Calculated properties

Calculations on a substitutional hafnium impurity at the gallium site in GaP (spin magnetic moments of 0 and 1 μB in charge states +1 and 0, respectively) with DFT-r2SCAN (remark: this method missed its lab check) yield a transition level above valence band (+1/0) of 1.27 eV and a transition level below conduction band (+1/0) of 0.58 eV.

With DFT-r2SCAN, we obtain for vanadium (V, which isn't a vacancy) on Sn's site in rutile SnO2 (space group P42/mnm) (net spin 1 μB at charge 0 and 2 μB at charge -1) (remark: one charge would lose its carrier to a band; this method missed its lab check) a transition level above valence band (0/-1) of 2.31 eV and a transition level below conduction band (0/-1) of -0.53 eV.

With HISS, we obtain for Sr on La's site in hexagonal La2O3 (space group P-3m1) (net spin 2 μB at charge +1 and 1 μB at charge 0) (remark: the same atoms are lower as another defect; the host itself traps this carrier about as well; this method missed its lab check) a transition level above valence band (+1/0) of 0.91 eV and a transition level below conduction band (+1/0) of 4.98 eV.

With DFT-r2SCAN, we obtain for an extra Y atom in hydrogenated amorphous silicon carbonitride (SiCN:H) with 21% H (mean over cells' lowest sites) (remark: not checked against measurements; the glass is a bond-switching model; the guest binds to a flaw of the glass in some cells; charge or spin leaves the guest in some cells) a transition level above valence band (+3/+2) of 0.54 eV and a transition level above valence band (+2/+1) of 0.68 eV.